rev-vdW-DF2 run on C(CH2CH3)(SiI2)CHCHCHCH ring adsorbed on Co/Si-terminated CoSi2(110) (remark: some starts fell apart, so it may be short-lived) finished: d_min(Si–Co), adsorbate Si to surface Co = 2.19 angstrom, d_min(I–Si), adsorbate I to surface Si = 3.03 angstrom, d_min(C–Si), adsorbate C to surface Si = 1.99 angstrom, d_min(C–Co), adsorbate C to surface Co = 2.06 angstrom, longest carbon-carbon bond length in the adsorbate = 1.57 angstrom, C–Si bond length in the adsorbate = 1.90 angstrom